| compound | space group | functional | remark | formation energy from the elements [eV per atom] |
|---|---|---|---|---|
| Sn2Te | Cmcm | r²SCAN+rVV10 | - | -0.05 |
| Sr2W3O8 | C2/m | LDA | doubtful: it includes the strain energy of another functional's geometry | -2.69 |
| C7Cl5N | Pc | r²SCAN+D3(BJ) | - | 0.07 |
| C4H6N6O3 | C2/c | r²SCAN+D3(BJ) | - | -0.11 |